oxygen chemisorbed on a one-atom-thick nickel overlayer on the (111) face of copper at +1.4 percent strain by PET-MAD (a learned potential) → adsorption energy E_ads of O at 1/4 monolayer -3.98 eV, differential adsorption energy of oxygen on going from 1/4 to 1/2 monolayer -3.06 eV, differential O adsorption energy from 1/2 to 1 ML -1.43 eV, perpendicular O–substrate stretch at θ = 1/4 ML 495 cm⁻¹
O on Cu(111) under +10% strain by HSE06 (our DFT code) → adsorption energy E_ads of O at 1/4 monolayer -1.39 eV, differential adsorption energy of oxygen on going from 1/4 to 1/2 monolayer -0.595 eV, differential O adsorption energy from 1/2 to 1 ML 0.912 eV, Φ(1/4 ML) − Φ(clean) 0.62 eV
oxygen on Ru(0001) at +2% strain by BEEF-vdW (VASP, free layers: 2, k points: 12, layers: 4) → adsorption energy E_ads of O at 1/4 monolayer -2.82 eV, differential adsorption energy of oxygen on going from 1/4 to 1/2 monolayer -2.18 eV, Φ(1/4 ML) − Φ(clean) 0.29 eV, perpendicular O–substrate stretch at θ = 1/4 ML 444 cm⁻¹
O on Fe(110) under -3% strain by r2SCAN (our DFT code) → adsorption energy E_ads of O at 1/4 monolayer -3.67 eV, differential adsorption energy of oxygen on going from 1/4 to 1/2 monolayer -2.18 eV, differential O adsorption energy from 1/2 to 1 ML -1.34 eV, Φ(1/4 ML) − Φ(clean) 0.12 eV
O on V(110) under -1% strain by the mean of r2SCAN and BEEF-vdW → adsorption energy E_ads of O at 1/4 monolayer -5.11 eV, differential adsorption energy of oxygen on going from 1/4 to 1/2 monolayer -4.49 eV, differential O adsorption energy from 1/2 to 1 ML -3.47 eV, Φ(1/4 ML) − Φ(clean) -0.17 eV, perpendicular O–substrate stretch at θ = 1/4 ML 501 cm⁻¹, ΔE_swap of the top two layers with O adsorbed 0.00 eV per atom
oxygen on a monolayer of Co on Ni(111) at +2% strain by r2SCAN (our DFT code) → adsorption energy E_ads of O at 1/4 monolayer -2.85 eV, differential adsorption energy of oxygen on going from 1/4 to 1/2 monolayer -1.93 eV, differential O adsorption energy from 1/2 to 1 ML -1.36 eV, perpendicular O–substrate stretch at θ = 1/4 ML 487 cm⁻¹
O on Pt–Ir–Pt(111) under +0.5% strain by RPA (GPAW, free layers: 2, layers: 4) → adsorption energy E_ads of O at 1/4 monolayer -1.04 eV, differential adsorption energy of oxygen on going from 1/4 to 1/2 monolayer -0.545 eV, differential O adsorption energy from 1/2 to 1 ML 0.267 eV
O/Re(0001) adsorption system by HSE06 (VASP, free layers: 2, layers: 6) → adsorption energy E_ads of O at 1/4 monolayer -3.74 eV, differential adsorption energy of oxygen on going from 1/4 to 1/2 monolayer -3.57 eV, differential O adsorption energy from 1/2 to 1 ML -3.07 eV, Φ(1/4 ML) − Φ(clean) 0.07 eV
oxygen on Be(0001) at +4% strain by r2SCAN (our DFT code, free layers: 2, k points: 12, layers: 4) → adsorption energy E_ads of O at 1/4 monolayer -4.29 eV, differential adsorption energy of oxygen on going from 1/4 to 1/2 monolayer -4.61 eV
O* on the Pt(111)-supported Mo monolayer by r2SCAN (VASP, four layers) → adsorption energy E_ads of O at 1/4 monolayer -4.37 eV, differential adsorption energy of oxygen on going from 1/4 to 1/2 monolayer -4.37 eV, differential O adsorption energy from 1/2 to 1 ML -4.00 eV, Φ(1/4 ML) − Φ(clean) -0.30 eV, perpendicular O–substrate stretch at θ = 1/4 ML 523 cm⁻¹
oxygen on a monolayer of Ir on Cd on Ag(111) by BEEF-vdW (Quantum ESPRESSO) → adsorption energy E_ads of O at 1/4 monolayer -2.64 eV, differential adsorption energy of oxygen on going from 1/4 to 1/2 monolayer -1.76 eV, differential O adsorption energy from 1/2 to 1 ML -1.36 eV, Φ(1/4 ML) − Φ(clean) 0.19 eV, perpendicular O–substrate stretch at θ = 1/4 ML 375 cm⁻¹
oxygen on a monolayer of Pt on Os on Ti(0001) at -3% strain by BEEF-vdW (Quantum ESPRESSO, free layers: 2, layers: 4) → adsorption energy E_ads of O at 1/4 monolayer -0.86 eV, differential adsorption energy of oxygen on going from 1/4 to 1/2 monolayer -0.844 eV, differential O adsorption energy from 1/2 to 1 ML 0.836 eV, perpendicular O–substrate stretch at θ = 1/4 ML 441 cm⁻¹